TlZnRuF6 in Imma by r2SCAN -> Zn–F nearest-neighbor distance 1.96 Å, Ru–F nearest-neighbor distance 1.97 Å, Tl–F nearest-neighbor distance 2.82 Å